Computed values

According to DFT (r2SCAN), K₃Tl₃MnO₈ (R3̄m, No. 166) has a Mn–O nearest-neighbor distance of 1.95 Å, a Tl–O nearest-neighbor distance of 2.26 Å and a K–O nearest-neighbor distance of 2.70 Å.

According to DFT (r2SCAN), Na3As (P63/mmc) has a G of 15.8 GPa, a Young's modulus of 39.0 GPa, a transverse contraction ratio of 0.24, a calculated density of 2.42 g/cm^3, a bulk modulus of elasticity of 24.8 GPa and a universal elastic anisotropy index of 0.59. In experiments on it, the density is 2.328 g/cm³ (hexagonal) and the bulk modulus is 24.5 GPa (α).

According to DFT (r2SCAN), Ti₂FeCoPt₂Al₂ (P4̄m2, No. 115) has a Ti-site μ_spin magnitude (incl. SOC) of 0.22 μ_B, a Fe-site μ_spin magnitude (incl. SOC) of 2.05 μ_B, a Co-site μ_spin magnitude (incl. SOC) of 1.67 μ_B and a net spin moment μS from a spin-orbit calculation of 0.24 μB per formula unit.

At the DFT (r2SCAN) level, CaYbC₂Br (P1̄, No. 2) shows an average volume per atom of 20 Å3/atom.